formula; symmetry; case; observed; theory; remark; result
WCrN2; P-6m2, hexagonal; -; -; DFT-PBEsol; -; "density of states within about 0.2 eV of the Fermi energy 0.774 states/eV per atom; ⟨v_F⟩ 3.378 10⁵ m/s; spin polarization near E_F 16.91 %; maximum spin magnetic moment on a single atom 0.425 μ_B"
InB5As6; Amm2, orthorhombic; -; -; revPBE; -; density of states within about 0.4 eV of the Fermi energy 0.092 states/eV per atom
Al2B3N4P; Imm2, orthorhombic; -; -; PW91; -; effective mass of electrons 0.52 m0
CsCl-type ZrCu; -; -; -; MACE-MPA-0 (machine-learned potential); -; average volume per atom 17.5 Å3/atom
rock-salt niobium monocarbide; -; at 4.5 GPa; NbC (Fm-3m) at ambient pressure: zone-centre TO phonon 17 THz (zone-centre optical mode, TO and LO not distinguished); DFT-PBEsol; without LO-TO splitting; highest phonon wavenumber at q = 0 (without LO–TO splitting) 559 1/cm
In2Cu; Amm2, orthorhombic; at 1.5 GPa; -; SCAN; doubtful; density of states within about 0.2 eV of the Fermi energy 0.338 states/eV per atom
TaNb2C3; P-6m2; -; -; DFT-PBEsol; -; average volume per atom 12.9 Å3/atom
Ge2STe; Pm, monoclinic; +4.5% shear strain between [001] and [010]; -; DFT-PBEsol; -; computed band gap E_g 0.00 eV
PtPdGeSi; Pmn2_1, orthorhombic; -; -; DFT-PBE; -; "D_calc 10.44 g/cm3; average nearest-neighbor distance 2.472 angstrom; length of lattice vector a 3.608 angstrom; lattice parameter b 5.784 angstrom; length of lattice vector c 6.134 angstrom; ⟨d_NN⟩ (Pt site, 9-fold coordination) 2.689 angstrom"
NbTaHfN3; Imm2, orthorhombic; at 16 GPa; -; optB88-vdW; -; density of states within about 0.2 eV of the Fermi energy 0.328 states/eV per atom
GeSi3O8; C2, monoclinic; +2.4% biaxial strain in the (001) plane; -; DFT (r2SCAN); -; average volume per atom 15.2 Å3/atom
NiPdSi; F-43m, cubic; -; -; DFT-PBE; -; heat of formation -0.15 eV/atom
Ge2SiC; Pmm2, orthorhombic; at 6 GPa; -; GFN1-xTB (tight binding); -; average volume per atom 16.8 Å3/atom
PbSiBr6; C2, monoclinic; -; -; PBE+D3(BJ); -; average Br-site bond length (first coordination sphere) 2.431 angstrom
HgZnCd4Te6; Pm, monoclinic; -; -; DFT-PBEsol; -; directional harmonic mean hole mass ⟨1/m_h*⟩⁻¹ 0.098 m0
Zr3Hf3N4O6; Cm, monoclinic; -; -; DFT-PBEsol; -; heat of formation -2.82 eV/atom
Ca2NF; P-3m1; -; -; HSE06@PBE; -; computed E_g^dir 2.710 eV
Nb2MoN3; C2/m, monoclinic; -; -; DFT (r2SCAN); -; density of states within about 0.4 eV of the Fermi energy 0.377 states/eV per atom
SnGe2SiO8; Cmm2; +1% biaxial strain in the (001) plane; -; DFT-PBE; -; "directional harmonic mean hole mass ⟨1/m_h*⟩⁻¹ 1.444 m0; energy relative to the unstrained structure 1.682 meV per atom; average of the two in-plane principal stresses (tension taken as positive) 3.059 GPa"
Cu4GaVO8; I-4m2; -; -; DFT (r2SCAN); -; maximum spin magnetic moment on a single atom 0.645 μ_B
WNbSe3Te; P3m1, trigonal; -; -; PBE+D3(BJ); -; heat of formation -0.57 eV/atom
Sn2CN4; Aea2, orthorhombic; -; -; DFT-PBE; doubtful: it includes the strain energy of another functional's geometry; heat of formation 0.45 eV/atom
NbMoO5; I4mm; -; -; DFT-PBEsol; -; density of states within about 0.2 eV of the Fermi energy 0.276 states/eV per atom
Ni3Co2Si10; R-3m, rhombohedral; +0.5% uniaxial strain along [0001]; -; PET-OMat-S (machine-learned potential); -; average volume per atom 13.0 Å3/atom